Relaxed structures from a DFT study of Gd in place of Al at the 180° domain wall on (10-10) in wurtzite AlN

They can include metastable forms and reference structures, such as a clean host or a free molecule. Learned potentials proposed many of the starting structures, and made any amorphous part.

The defect with the wall at one place (Al215GdN216), relaxed in r2SCAN+rVV10:
432
Lattice="14.9181 0 0 0 12.4148 0 -0.0006 1.5534 24.2525" pbc="T T T"
N 2.71 2.242 0.942
Al 4.63 2.242 0.948
N 7.682 2.243 0.942
Al 9.602 2.243 0.949
N 12.656 2.243 0.947
N 2.712 5.347 0.944
N 7.681 5.346 0.943
Al 9.601 5.346 0.95
N 2.712 8.449 0.944
N 7.681 8.45 0.943
Al 9.601 8.449 0.95
N 2.71 11.554 0.941
Al 4.63 11.554 0.948
N 7.682 11.554 0.942
Al 9.602 11.554 0.949
N 12.656 11.553 0.947
Al 14.575 2.242 0.955
Al 4.632 5.347 0.95
N 12.653 5.347 0.952
Al 14.572 5.349 0.964
Al 4.632 8.449 0.95
N 12.653 8.448 0.952
Al 14.572 8.446 0.964
Al 14.575 11.555 0.954
N 0.241 0.691 1.819
Al 2.128 0.691 1.804
N 5.213 0.691 1.815
Al 7.1 0.691 1.804
N 10.185 0.691 1.815
Al 12.072 0.691 1.806
N 0.241 3.794 1.82
Al 2.128 3.794 1.804
N 5.213 3.794 1.815
Al 7.1 3.794 1.804
N 10.184 3.794 1.816
Al 12.071 3.794 1.808
N 0.242 6.898 1.827
Al 2.129 6.898 1.807
N 5.214 6.898 1.817
Al 7.101 6.898 1.805
N 10.183 6.898 1.818
Al 12.069 6.898 1.811
N 0.241 10.002 1.819
Al 2.129 10.002 1.804
N 5.213 10.002 1.815
Al 7.1 10.002 1.804
N 10.184 10.002 1.816
Al 12.071 10.002 1.807
N 2.72 0.691 3.602
Al 4.616 0.691 3.61
N 7.692 0.691 3.602
Al 9.588 0.691 3.61
N 12.664 0.691 3.604
Al 14.561 0.691 3.612
N 2.72 3.794 3.603
Al 4.616 3.794 3.61
N 7.692 3.794 3.603
Al 9.587 3.794 3.611
N 12.664 3.794 3.606
Al 14.561 3.794 3.613
N 2.721 6.898 3.604
Al 4.616 6.898 3.611
N 7.691 6.898 3.604
Al 9.587 6.898 3.611
N 12.664 6.898 3.607
Al 14.56 6.898 3.616
N 2.72 10.002 3.602
Al 4.616 10.002 3.61
N 7.692 10.002 3.603
Al 9.587 10.002 3.61
N 12.664 10.002 3.605
Al 14.561 10.003 3.612
N 0.234 2.242 4.498
Al 2.13 2.242 4.489
N 5.206 2.242 4.497
Al 7.102 2.242 4.49
N 10.178 2.242 4.498
Al 12.074 2.242 4.492
N 0.234 5.346 4.499
Al 2.13 5.346 4.49
N 5.206 5.346 4.498
Al 7.102 5.346 4.49
N 10.178 5.346 4.498
Al 12.073 5.346 4.492
N 0.234 8.451 4.497
Al 2.13 8.45 4.489
N 5.207 8.45 4.497
Al 7.102 8.45 4.49
N 10.177 8.45 4.497
Al 12.073 8.451 4.491
N 0.234 11.554 4.497
Al 2.13 11.554 4.489
N 5.206 11.554 4.497
Al 7.102 11.554 4.49
N 10.178 11.554 4.497
Al 12.074 11.554 4.491
N 2.728 2.243 6.284
Al 4.615 2.243 6.296
N 7.699 2.243 6.285
Al 9.586 2.243 6.296
N 12.672 2.243 6.286
Al 14.56 2.243 6.295
N 2.729 5.346 6.284
Al 4.615 5.346 6.296
N 7.698 5.346 6.285
Al 9.585 5.346 6.296
N 12.672 5.347 6.286
Al 14.559 5.347 6.296
N 2.73 8.45 6.282
Al 4.616 8.45 6.295
N 7.698 8.45 6.284
Al 9.585 8.45 6.295
N 12.672 8.45 6.284
Al 14.559 8.451 6.292
N 2.729 11.554 6.283
Al 4.615 11.554 6.295
N 7.698 11.554 6.285
Al 9.585 11.554 6.296
N 12.672 11.553 6.285
Al 14.56 11.553 6.294
Al 2.145 0.691 7.149
Al 2.145 3.795 7.149
N 0.227 6.901 7.15
Al 2.147 6.899 7.147
Al 12.086 6.899 7.15
N 0.227 10 7.15
Al 2.146 10.001 7.147
Al 12.086 10.001 7.15
N 0.226 0.69 7.152
N 5.196 0.691 7.157
Al 7.116 0.691 7.152
N 10.168 0.691 7.157
Al 12.088 0.691 7.151
N 0.226 3.795 7.152
N 5.196 3.794 7.158
Al 7.116 3.794 7.152
N 10.168 3.795 7.157
Al 12.088 3.795 7.151
N 5.196 6.899 7.157
Al 7.116 6.899 7.151
N 10.167 6.899 7.156
N 5.196 10.002 7.157
Al 7.116 10.002 7.151
N 10.167 10.002 7.156
Al 0.321 0.688 9.027
N 2.242 0.69 9.027
Al 5.295 0.691 9.035
N 7.214 0.691 9.03
Al 10.266 0.69 9.034
N 12.185 0.69 9.028
Al 0.321 3.797 9.027
N 2.242 3.796 9.027
Al 5.295 3.795 9.035
N 7.214 3.795 9.03
Al 10.266 3.796 9.034
N 12.185 3.796 9.028
Al 0.324 6.905 9.023
N 2.244 6.901 9.025
Al 5.296 6.9 9.034
N 7.214 6.9 9.029
Al 10.266 6.9 9.033
N 12.184 6.902 9.025
Al 0.324 9.996 9.023
N 2.244 10 9.025
Al 5.296 10.001 9.034
N 7.214 10.001 9.029
Al 10.266 10.001 9.033
N 12.184 9.999 9.025
Al 2.822 2.243 9.889
N 4.71 2.243 9.902
Al 7.796 2.243 9.891
N 9.684 2.243 9.9
Al 12.769 2.243 9.887
N 14.656 2.243 9.884
Al 2.826 5.349 9.886
N 4.713 5.348 9.9
Al 7.795 5.348 9.891
N 9.682 5.348 9.899
Al 12.768 5.351 9.884
N 14.655 5.356 9.88
Al 2.825 8.45 9.891
N 4.712 8.45 9.904
Al 7.795 8.45 9.893
N 9.683 8.45 9.903
Al 12.768 8.45 9.89
N 14.657 8.45 9.899
Al 12.768 11.55 9.884
N 14.655 11.544 9.88
Al 2.826 11.552 9.886
N 4.713 11.553 9.9
Al 7.795 11.553 9.891
N 9.682 11.553 9.9
Al 0.332 2.243 11.676
N 2.232 2.243 11.688
Al 5.31 2.243 11.695
N 7.204 2.243 11.69
Al 10.283 2.243 11.693
N 12.179 2.243 11.687
N 7.204 5.349 11.69
Al 0.341 5.366 11.664
N 2.237 5.352 11.684
Al 5.31 5.35 11.694
Al 10.281 5.35 11.692
N 12.173 5.355 11.68
Al 0.338 8.451 11.694
N 2.233 8.451 11.691
Al 5.31 8.451 11.698
N 7.204 8.451 11.691
Al 10.283 8.451 11.695
N 12.178 8.451 11.688
Al 0.341 11.535 11.664
N 2.237 11.549 11.684
N 12.173 11.546 11.68
Al 5.31 11.551 11.694
N 7.204 11.552 11.69
Al 10.281 11.551 11.692
N 14.661 3.824 12.52
N 14.66 13.077 12.52
Al 2.823 3.798 12.577
N 4.722 3.798 12.584
Al 7.794 3.796 12.578
N 9.687 3.796 12.577
Al 12.762 3.804 12.568
Al 2.82 6.899 12.585
N 4.718 6.899 12.589
Al 7.792 6.9 12.586
N 9.69 6.9 12.587
Al 12.764 6.9 12.581
N 14.665 6.9 12.583
Al 2.82 10.002 12.585
N 4.718 10.002 12.589
Al 7.792 10.001 12.586
N 9.69 10.001 12.587
Al 12.764 10.001 12.582
N 14.665 10.001 12.583
Al 2.823 13.104 12.577
N 4.722 13.103 12.584
Al 7.794 13.105 12.578
N 9.687 13.105 12.577
Al 12.762 13.097 12.569
Al 0.328 3.818 14.296
Al 0.328 13.083 14.296
N 2.234 3.791 14.376
Al 5.333 3.803 14.37
N 7.226 3.8 14.376
Al 10.262 3.807 14.372
N 12.147 3.821 14.356
Al 0.334 6.898 14.377
N 2.233 6.895 14.381
Al 5.307 6.9 14.381
N 7.203 6.902 14.378
Al 10.283 6.902 14.379
N 12.181 6.903 14.375
Al 0.334 10.004 14.377
N 2.233 10.006 14.381
Al 5.307 10.002 14.381
N 7.203 10 14.378
Al 10.283 9.999 14.379
N 12.181 9.999 14.375
N 2.234 13.11 14.376
Al 5.333 13.098 14.371
N 7.226 13.102 14.376
Al 10.262 13.095 14.372
N 12.147 13.081 14.357
N 14.561 2.243 14.973
Al 2.898 2.243 15.244
N 4.778 2.243 15.246
Al 12.713 2.243 15.196
Al 7.799 2.243 15.282
N 9.709 2.243 15.281
Al 2.823 5.343 15.279
N 4.726 5.344 15.28
Al 12.755 5.348 15.275
N 14.665 5.337 15.281
Al 7.798 5.354 15.273
N 9.686 5.356 15.273
Al 2.822 8.451 15.275
N 4.718 8.451 15.277
Al 7.793 8.451 15.277
N 9.69 8.451 15.277
Al 12.766 8.451 15.277
N 14.668 8.451 15.274
Al 7.797 11.547 15.273
N 9.686 11.546 15.273
Al 2.823 11.559 15.279
N 4.726 11.558 15.28
Al 12.755 11.553 15.275
N 14.665 11.565 15.281
Gd 0.284 2.244 17.064
N 2.51 2.244 17.07
Al 5.291 2.244 17.072
N 7.207 2.244 17.071
Al 10.313 2.244 17.071
N 12.26 2.244 17.069
N 2.235 5.344 17.075
Al 0.329 5.417 17.092
Al 5.334 5.359 17.07
N 7.226 5.352 17.069
Al 10.262 5.359 17.067
N 12.147 5.374 17.059
Al 0.342 8.451 17.068
N 2.241 8.451 17.068
Al 5.308 8.451 17.07
N 7.204 8.451 17.069
Al 10.277 8.451 17.071
N 12.171 8.451 17.067
Al 0.329 11.485 17.092
Al 5.334 11.543 17.07
N 7.226 11.55 17.069
Al 10.262 11.543 17.067
N 12.147 11.528 17.059
N 2.235 11.558 17.075
Al 2.899 3.822 17.984
N 4.779 3.822 17.985
Al 7.8 3.791 17.965
N 9.709 3.791 17.968
Al 12.715 3.86 18.008
Al 2.827 6.902 17.97
N 4.724 6.901 17.969
Al 7.796 6.904 17.971
N 9.687 6.905 17.975
Al 12.764 6.909 17.968
N 14.661 6.947 17.979
Al 2.827 10 17.97
N 4.724 10.001 17.969
Al 7.796 9.998 17.971
N 9.687 9.997 17.975
Al 12.764 9.993 17.968
N 14.661 9.956 17.979
Al 12.715 13.042 18.008
Al 2.899 13.081 17.984
N 4.779 13.08 17.985
Al 7.8 13.111 17.965
N 9.709 13.111 17.968
N 14.563 4.043 18.12
N 14.563 12.859 18.119
N 2.234 3.8 19.76
Al 5.332 3.801 19.776
N 7.226 3.797 19.767
Al 10.261 3.798 19.779
N 12.148 3.801 19.796
Al 0.327 3.851 19.827
Al 0.328 6.908 19.776
N 2.232 6.899 19.762
Al 5.307 6.901 19.765
N 7.204 6.901 19.763
Al 10.28 6.901 19.766
N 12.18 6.9 19.765
Al 0.328 9.995 19.776
N 2.232 10.003 19.762
Al 5.307 10.002 19.765
N 7.204 10.001 19.763
Al 10.28 10.001 19.766
N 12.18 10.002 19.765
Al 0.327 13.052 19.827
N 2.234 13.103 19.76
Al 5.332 13.101 19.776
N 7.226 13.105 19.767
Al 10.261 13.105 19.779
N 12.148 13.101 19.796
Al 2.827 2.244 20.649
N 4.727 2.244 20.655
Al 7.801 2.244 20.662
N 9.686 2.244 20.67
Al 12.759 2.244 20.659
N 14.664 2.244 20.655
N 4.723 5.349 20.664
Al 2.828 5.352 20.659
Al 7.799 5.354 20.658
N 9.689 5.356 20.666
Al 12.767 5.355 20.671
N 14.662 5.384 20.72
Al 2.822 8.451 20.655
N 4.718 8.451 20.66
Al 7.798 8.451 20.655
N 9.693 8.451 20.663
Al 12.771 8.451 20.66
N 14.665 8.451 20.677
Al 7.799 11.549 20.658
N 9.689 11.547 20.666
Al 12.767 11.547 20.671
N 14.662 11.519 20.72
Al 2.828 11.551 20.659
N 4.723 11.553 20.664
N 2.227 2.244 22.444
N 2.227 8.451 22.45
N 7.198 8.451 22.448
Al 0.337 2.244 22.464
Al 5.31 2.244 22.459
N 7.196 2.244 22.451
Al 10.285 2.244 22.465
N 12.173 2.244 22.458
N 2.23 5.35 22.454
Al 5.311 5.349 22.463
N 7.197 5.348 22.451
Al 0.342 5.361 22.494
Al 10.282 5.35 22.464
N 12.167 5.352 22.463
Al 0.338 8.451 22.472
Al 5.311 8.451 22.459
Al 10.283 8.451 22.462
N 12.171 8.451 22.454
Al 0.342 11.541 22.494
N 2.23 11.553 22.454
Al 5.311 11.553 22.463
N 7.197 11.554 22.45
Al 10.282 11.552 22.464
N 12.167 11.55 22.463
Al 2.81 3.795 23.317
N 4.729 3.795 23.322
Al 7.781 3.796 23.317
N 9.7 3.796 23.324
Al 12.755 3.798 23.322
N 14.677 3.795 23.331
Al 2.813 6.902 23.32
N 4.731 6.901 23.325
Al 7.78 6.901 23.318
N 9.699 6.901 23.325
Al 12.756 6.902 23.327
N 14.676 6.908 23.347
Al 2.813 10.001 23.32
N 4.731 10.001 23.325
Al 7.78 10.002 23.318
N 9.699 10.001 23.325
Al 12.756 10 23.327
N 14.676 9.994 23.347
Al 2.81 13.108 23.317
N 4.729 13.107 23.322
Al 7.781 13.107 23.317
N 9.7 13.106 23.324
Al 12.755 13.105 23.322
N 14.677 13.107 23.331

The defect with the wall at one place (Al215GdN216), relaxed in r2SCAN+rVV10:
432
Lattice="14.9181 0 0 0 12.4148 0 -0.0006 1.5534 24.2525" pbc="T T T"
N 2.726 2.246 0.934
Al 4.645 2.244 0.942
N 7.696 2.243 0.938
Al 9.615 2.244 0.943
N 12.667 2.245 0.934
Al 14.587 2.249 0.932
N 2.726 5.343 0.934
Al 4.645 5.345 0.942
N 7.696 5.345 0.938
Al 9.615 5.345 0.943
N 12.667 5.344 0.934
Al 14.587 5.34 0.932
N 2.725 8.449 0.937
Al 4.644 8.449 0.943
N 7.696 8.45 0.938
Al 9.615 8.45 0.944
N 12.668 8.449 0.936
Al 14.589 8.447 0.935
N 2.725 11.555 0.937
Al 4.644 11.554 0.943
N 7.697 11.554 0.939
Al 9.615 11.553 0.944
N 12.668 11.555 0.936
Al 14.589 11.556 0.936
N 0.255 0.7 1.788
Al 2.143 0.695 1.793
N 5.229 0.692 1.808
Al 7.115 0.692 1.8
N 10.197 0.692 1.809
Al 12.084 0.693 1.795
N 0.253 3.794 1.808
Al 2.143 3.794 1.798
N 5.228 3.794 1.811
Al 7.115 3.794 1.802
N 10.198 3.794 1.813
Al 12.086 3.794 1.8
N 0.255 6.888 1.789
Al 2.143 6.894 1.793
N 5.229 6.897 1.808
Al 7.115 6.897 1.8
N 10.197 6.897 1.809
Al 12.084 6.896 1.795
N 0.255 10.002 1.793
Al 2.142 10.002 1.795
N 5.227 10.002 1.809
Al 7.114 10.002 1.8
N 10.2 10.002 1.811
Al 12.088 10.002 1.798
N 2.737 0.699 3.588
Al 4.629 0.694 3.601
N 7.706 0.693 3.598
Al 9.6 0.694 3.602
N 12.674 0.696 3.593
Al 14.569 0.71 3.573
N 2.732 3.795 3.596
Al 4.627 3.795 3.604
N 7.706 3.795 3.6
Al 9.6 3.794 3.607
N 12.677 3.795 3.6
Al 14.573 3.795 3.603
N 2.737 6.89 3.589
Al 4.629 6.895 3.601
N 7.706 6.896 3.598
Al 9.6 6.895 3.602
N 12.674 6.893 3.593
Al 14.569 6.879 3.573
N 2.732 10.002 3.595
Al 4.627 10.002 3.602
N 7.707 10.002 3.598
Al 9.6 10.002 3.604
N 12.679 10.002 3.597
Al 14.579 10.002 3.584
N 0.25 8.421 4.428
N 0.25 11.583 4.428
N 0.245 2.244 4.492
Al 2.146 2.244 4.49
N 5.22 2.244 4.496
Al 7.118 2.244 4.494
N 10.192 2.243 4.498
Al 12.09 2.243 4.494
N 0.245 5.345 4.492
Al 2.146 5.345 4.49
N 5.22 5.345 4.496
Al 7.118 5.345 4.494
N 10.192 5.346 4.498
Al 12.09 5.346 4.494
Al 2.148 8.441 4.477
N 5.223 8.449 4.486
Al 7.116 8.449 4.487
N 10.188 8.447 4.493
Al 12.087 8.447 4.486
Al 2.148 11.563 4.477
N 5.223 11.555 4.486
Al 7.116 11.555 4.487
N 10.188 11.557 4.493
Al 12.087 11.556 4.486
Al 14.582 8.427 6.204
Al 14.582 11.577 6.204
N 2.729 2.247 6.284
Al 4.628 2.246 6.288
N 7.708 2.246 6.287
Al 9.603 2.244 6.29
N 12.677 2.24 6.29
Al 14.577 2.242 6.286
N 2.729 5.343 6.284
Al 4.628 5.343 6.288
N 7.708 5.344 6.287
Al 9.603 5.346 6.29
Al 14.577 5.348 6.286
N 12.677 5.35 6.29
N 2.763 8.425 6.265
Al 4.648 8.439 6.28
N 7.684 8.446 6.285
Al 9.577 8.443 6.279
N 12.677 8.454 6.285
N 2.763 11.579 6.265
Al 4.648 11.566 6.28
N 7.684 11.559 6.285
Al 9.577 11.562 6.279
N 12.677 11.55 6.285
N 0.349 10.002 6.883
Al 2.197 10.002 7.105
N 0.245 0.681 7.19
Al 2.155 0.692 7.184
N 5.224 0.7 7.182
Al 7.113 0.699 7.182
N 10.184 0.688 7.189
Al 12.087 0.687 7.187
N 0.242 3.795 7.183
Al 2.144 3.795 7.186
N 5.22 3.795 7.186
Al 7.117 3.795 7.185
N 10.192 3.795 7.186
Al 12.088 3.795 7.184
N 0.245 6.909 7.19
Al 2.155 6.897 7.184
N 5.224 6.89 7.182
Al 7.112 6.891 7.182
N 10.184 6.902 7.189
Al 12.087 6.903 7.187
N 5.201 10.002 7.19
Al 7.111 10.002 7.19
N 10.132 10.002 7.155
Al 12.012 10.002 7.153
N 2.763 0.718 8.968
Al 4.648 0.703 8.976
N 7.684 0.696 8.978
Al 9.576 0.703 8.979
N 12.675 0.688 8.983
Al 14.581 0.761 9.001
N 2.739 3.795 8.975
Al 4.632 3.795 8.98
N 7.706 3.795 8.978
Al 9.602 3.795 8.979
N 12.669 3.795 8.977
Al 14.568 3.795 8.976
Al 14.581 6.829 9.001
N 2.762 6.872 8.968
Al 4.648 6.887 8.976
N 7.684 6.894 8.978
Al 9.576 6.887 8.979
N 12.675 6.902 8.983
N 2.65 10.002 8.978
Al 4.596 10.002 8.98
N 7.703 10.002 8.979
Al 9.619 10.002 8.98
N 12.4 10.003 8.978
Gd 14.627 10.002 8.973
N 5.223 2.249 9.884
Al 7.114 2.248 9.88
N 10.186 2.245 9.878
Al 12.083 2.246 9.878
N 0.249 2.291 9.888
Al 2.146 2.253 9.877
N 0.249 5.3 9.888
Al 2.146 5.337 9.877
N 5.223 5.341 9.884
Al 7.114 5.342 9.88
N 10.186 5.345 9.878
Al 12.083 5.344 9.878
Al 2.195 8.386 9.917
N 10.131 8.424 9.894
Al 12.011 8.425 9.893
N 5.201 8.454 9.877
Al 7.11 8.455 9.874
Al 7.11 11.55 9.874
Al 2.195 11.619 9.917
N 5.201 11.55 9.877
N 10.131 11.581 9.894
Al 12.011 11.58 9.893
N 0.347 8.202 10.029
N 0.347 11.802 10.028
N 2.73 2.244 11.674
Al 4.63 2.245 11.675
N 7.705 2.245 11.672
Al 9.603 2.245 11.674
N 12.678 2.243 11.671
Al 14.582 2.252 11.684
N 2.73 5.346 11.674
Al 4.63 5.345 11.675
N 7.705 5.345 11.672
Al 9.603 5.346 11.674
N 12.678 5.347 11.671
Al 14.582 5.339 11.684
N 2.762 8.445 11.705
Al 4.648 8.448 11.688
N 7.684 8.449 11.676
Al 9.578 8.445 11.684
N 12.675 8.447 11.668
Al 14.583 8.396 11.736
N 2.762 11.56 11.705
Al 4.649 11.556 11.688
N 7.684 11.556 11.676
Al 9.578 11.56 11.684
N 12.675 11.558 11.669
Al 14.583 11.61 11.736
N 0.245 3.795 12.586
Al 2.139 3.795 12.569
N 5.217 3.795 12.571
Al 7.111 3.795 12.564
N 10.192 3.795 12.568
Al 12.088 3.795 12.564
N 0.248 6.863 12.629
Al 2.143 6.891 12.58
N 5.221 6.891 12.575
Al 7.111 6.893 12.567
N 10.186 6.897 12.572
Al 12.082 6.895 12.568
N 0.245 10.003 12.564
Al 2.15 10.003 12.568
N 5.223 10.002 12.579
Al 7.109 10.002 12.571
N 10.183 10.002 12.564
Al 12.082 10.002 12.558
N 0.248 13.142 12.629
Al 2.143 13.114 12.58
N 5.221 13.114 12.575
Al 7.111 13.112 12.567
N 10.187 13.108 12.572
Al 12.082 13.11 12.568
N 2.738 3.795 14.363
Al 4.627 3.795 14.37
N 7.712 3.795 14.356
Al 9.599 3.795 14.367
N 12.682 3.795 14.359
Al 14.572 3.795 14.381
N 2.742 6.894 14.372
Al 4.628 6.896 14.373
N 7.712 6.898 14.359
Al 9.599 6.897 14.372
N 12.679 6.897 14.363
Al 14.568 6.885 14.403
N 2.737 10.003 14.367
Al 4.625 10.003 14.373
N 7.714 10.003 14.361
Al 9.6 10.003 14.368
N 12.683 10.003 14.353
Al 14.573 10.003 14.373
N 2.742 13.111 14.372
Al 4.628 13.109 14.373
N 7.712 13.107 14.359
Al 9.599 13.108 14.372
N 12.679 13.108 14.363
Al 14.567 13.12 14.403
Al 2.154 2.246 15.236
N 5.211 2.245 15.234
Al 7.129 2.245 15.227
N 10.179 2.245 15.234
Al 12.097 2.246 15.229
Al 2.154 5.344 15.236
N 5.211 5.345 15.234
Al 7.129 5.346 15.227
N 10.179 5.345 15.234
Al 12.097 5.345 15.229
Al 2.155 8.449 15.231
N 0.233 8.451 15.239
N 5.21 8.45 15.233
Al 7.129 8.45 15.226
N 10.181 8.451 15.231
Al 12.1 8.452 15.225
N 0.233 11.554 15.24
Al 2.155 11.556 15.231
N 5.21 11.555 15.233
Al 7.129 11.555 15.226
N 10.181 11.554 15.231
Al 12.1 11.554 15.226
N 0.233 2.252 15.256
N 0.234 5.338 15.256
Al 0.338 2.247 17.125
N 2.257 2.245 17.113
Al 5.309 2.244 17.111
N 7.229 2.244 17.104
Al 10.279 2.244 17.112
N 12.198 2.244 17.106
Al 0.338 5.344 17.125
N 2.257 5.346 17.113
Al 5.309 5.347 17.111
N 7.229 5.347 17.104
Al 10.279 5.347 17.111
N 12.198 5.346 17.105
Al 0.335 8.452 17.116
N 2.255 8.451 17.108
Al 5.309 8.451 17.11
N 7.228 8.451 17.104
Al 10.28 8.451 17.109
N 12.2 8.451 17.103
Al 0.335 11.554 17.116
N 2.255 11.555 17.109
Al 5.309 11.555 17.11
N 7.228 11.555 17.104
Al 10.28 11.554 17.11
N 12.2 11.554 17.103
Al 2.841 3.795 17.972
N 4.727 3.795 17.979
Al 7.809 3.795 17.966
N 9.696 3.795 17.978
Al 12.781 3.795 17.968
N 14.668 3.795 17.989
Al 2.839 6.9 17.968
N 4.726 6.899 17.977
Al 7.81 6.899 17.965
N 9.697 6.9 17.976
Al 12.782 6.899 17.965
N 14.669 6.9 17.98
Al 2.838 10.003 17.967
N 4.725 10.003 17.977
Al 7.81 10.003 17.965
N 9.697 10.003 17.976
Al 12.782 10.003 17.965
N 14.669 10.003 17.98
Al 2.839 13.106 17.969
N 4.726 13.106 17.977
Al 7.81 13.106 17.966
N 9.697 13.106 17.977
Al 12.782 13.106 17.966
N 14.669 13.106 17.981
Al 0.35 3.795 19.778
N 2.246 3.795 19.769
Al 5.323 3.795 19.773
N 7.219 3.795 19.765
Al 10.294 3.795 19.772
N 12.189 3.795 19.765
Al 0.349 6.9 19.773
N 2.246 6.9 19.766
Al 5.323 6.9 19.771
N 7.218 6.899 19.764
Al 10.294 6.9 19.771
N 12.19 6.9 19.763
Al 0.35 10.003 19.773
N 2.246 10.003 19.766
Al 5.322 10.003 19.771
N 7.218 10.003 19.764
Al 10.294 10.003 19.771
N 12.19 10.003 19.764
Al 0.349 13.106 19.774
N 2.246 13.106 19.767
Al 5.323 13.106 19.772
N 7.218 13.106 19.764
Al 10.294 13.106 19.771
N 12.19 13.106 19.764
Al 12.78 5.348 20.65
Al 2.837 2.243 20.654
N 4.733 2.243 20.659
Al 7.808 2.243 20.652
N 9.704 2.243 20.659
Al 12.78 2.243 20.651
N 14.677 2.243 20.66
Al 2.837 5.348 20.652
N 4.733 5.348 20.659
Al 7.808 5.348 20.651
N 9.704 5.348 20.658
N 14.676 5.349 20.658
Al 2.836 8.451 20.652
N 4.732 8.451 20.659
Al 7.808 8.451 20.651
N 9.704 8.451 20.658
Al 12.78 8.451 20.65
N 14.677 8.451 20.658
Al 2.836 11.555 20.653
N 4.732 11.554 20.659
Al 7.808 11.555 20.651
N 9.704 11.555 20.659
Al 12.781 11.555 20.651
N 14.677 11.554 20.659
N 2.238 2.244 22.448
N 7.212 2.244 22.447
N 12.181 2.244 22.445
N 2.238 5.348 22.445
N 7.212 5.348 22.446
N 12.18 5.348 22.443
N 2.238 8.451 22.447
N 7.212 8.451 22.446
N 12.181 8.451 22.444
N 2.238 11.555 22.447
N 7.211 11.555 22.446
N 12.182 11.555 22.445
Al 0.35 2.244 22.457
Al 5.324 2.244 22.457
Al 10.295 2.244 22.457
Al 0.351 5.348 22.453
Al 5.325 5.348 22.456
Al 10.294 5.348 22.456
Al 0.35 8.45 22.456
Al 5.324 8.451 22.457
Al 10.295 8.451 22.457
Al 0.35 11.555 22.456
Al 5.324 11.555 22.457
Al 10.295 11.555 22.457
Al 2.823 3.797 23.311
N 4.743 3.796 23.317
Al 7.794 3.796 23.313
N 9.713 3.796 23.318
Al 12.763 3.797 23.308
N 14.683 3.798 23.311
Al 2.824 6.899 23.311
N 4.743 6.899 23.317
Al 7.794 6.899 23.312
N 9.713 6.899 23.318
Al 12.763 6.899 23.308
N 14.683 6.897 23.311
Al 2.822 10.003 23.312
N 4.742 10.003 23.318
Al 7.794 10.003 23.313
N 9.714 10.003 23.319
Al 12.765 10.003 23.31
N 14.684 10.002 23.313
Al 2.822 13.107 23.312
N 4.742 13.107 23.318
Al 7.794 13.107 23.313
N 9.714 13.106 23.319
Al 12.765 13.107 23.31
N 14.684 13.107 23.313
